First-principles data

Crystal, Symmetry, Theory, Mean interband ε2 from 800 to 2500 nm
Ta2IrSi2, #12, DFT-r2SCAN, 36
ScMg2Zr, #123, DFT-r2SCAN, 28